## BaZnGa6 (P4/mmm)
r²SCAN results
reflectance dip wavelength: 660 nm
reflectivity at the dip: 60 %

## BaIr2GaB (I4mm)
r²SCAN results
reflectance dip wavelength: 470 nm
reflectivity at the dip: 34 %

## YZn2Sn2 (Cmcm)
r²SCAN results
reflectance dip wavelength: 650 nm
reflectivity at the dip: 62 %

## Sc3MgS (Pm-3m)
r²SCAN results
reflectance dip wavelength: 400 nm
reflectivity at the dip: 30 %

## CrMnFe2 (Immm)
r²SCAN results
reflectance dip wavelength: 430 nm
reflectivity at the dip: 51 %

## Sr2CaGe2N2 (P21/m)
r²SCAN results
reflectance dip wavelength: 430 nm
reflectivity at the dip: 29 %

## Sc2Mg2Ag (I4/mmm)
r²SCAN results
reflectance dip wavelength: 460 nm
reflectivity at the dip: 41 %

## ScNi4Zn8 (I4/mmm)
r²SCAN results
reflectance dip wavelength: 650 nm
reflectivity at the dip: 52 %

## CuAgZn6 (Pmm2)
r²SCAN results
reflectance dip wavelength: 700 nm
reflectivity at the dip: 47 %

## RhGa2Al6 (P-62m)
r²SCAN results
reflectance dip wavelength: 450 nm
reflectivity at the dip: 68 %

## Zr2Fe3Ru (P63/mmc)
r²SCAN results
reflectance dip wavelength: 410 nm
reflectivity at the dip: 53 %

## TmRhAl (Pnma)
r²SCAN results
reflectance dip wavelength: 560 nm
reflectivity at the dip: 49 %